According to one-shot HSE06 on r2SCAN+rVV10 orbitals and geometries, a free-standing (010) film of 6 cation layers cut from polar orthorhombic (Pca21) HfO2 (polar axis c, 1×2 cell, bare) (remark: not checked against measurements; the k-mesh can miss a band edge) has an ionisation energy (mean of both faces) of 8.18 eV, an electron affinity averaged over both surfaces of 2.69 eV and a theoretical band-gap energy (counting any surface states) of 5.50 eV. According to one-shot HSE06 on r2SCAN+rVV10 orbitals and geometries, a free-standing (010) film of 6 cation layers cut from polar orthorhombic (Pca21) ZrO2 (polar axis c, with 1 H2O taken up on each face per 27 Å² cell) (remark: this method missed its lab check; sensitive to the arrangement of H; the k-mesh can miss a band edge) has a bulk-referenced ionization potential (average of the two surfaces) of 7.66 eV. According to one-shot HSE06 on r2SCAN+rVV10 orbitals and geometries, an unsupported (100) nanosheet comprising 6 cationic layers of orthorhombic Pca21-Hf0.5Zr0.5O2 (P ∥ c, alternating Hf/Zr planes, 1 H2O(ads)/26 Å² on each face) (remark: this method missed its lab check; sensitive to the arrangement of H; the k-mesh can miss a band edge) has an ionization energy from the bulk VBM at the positive polar surface of 7.83 eV and an IE from the bulk valence band edge (P⁻ face) of 8.04 eV.